Simulation summary

Ag_i in amorphous LaAlO$_3$, charge state 0, ground-state site in each structural model, averaged over models; DFT (r2SCAN) (remark: this method missed its lab check; a learned potential made the glass); nearest-neighbor distance of Ag 2.30 Å
lone Cr ad-atom on Ni(100); RPBE; shortest distance to an Ni atom at the transition state of the lowest-barrier hop 2.37 Å; height h at the TS of the most favorable hop, above the top atom of the clean surface 1.91 Å; Bader partial charge at the lowest-barrier hop's transition state 0.52 e; magnitude of the adatom's Hirshfeld magnetic moment (spin only) at the easiest hop's transition state 4.31 Bohr magnetons
interstitial hydrogen near the SiO$_2$-on-Si$_{0.75}$Ge$_{0.25}$(110) interface, Si$_{0.75}$Ge$_{0.25}$ strained to Si, 0.2 Å into the Si0.75Ge0.25 from interface 1, bonded to 1 Si at charge +1, bonded to 1 Si at charge -1, Fermi level at the VBM of Si0.75Ge0.25, against H2 molecules; hybrid DFT (HSE06) (remark: one site in one model; its rebonding leaves an atom further out short of a bond; not checked against measurements); E$_f$ (q = 0) 1.51 eV
reaction Ru(C2H5)Cp(CO)2* → RuCp(CO)2* + C2H5* on Ru(10-15) precovered with 4.1 C2H5 per nm², 1.69 nm² surface supercell; harmonic transition-state theory on r²SCAN+rVV10//rev-vdW-DF2 (remark: the same calculation in rev-vdW-DF2 missed its lab check on clean surfaces' barriers; may be too fast, as any rise to the separated fragments isn't counted); log₁₀ of the forward rate constant k$_f$ (s⁻¹) at 200 °C 6.3; log₁₀ of the forward rate constant k$_f$ (s⁻¹) at 300 °C 7.6; log₁₀ of the forward rate constant k$_f$ (s⁻¹) at 400 °C 8.5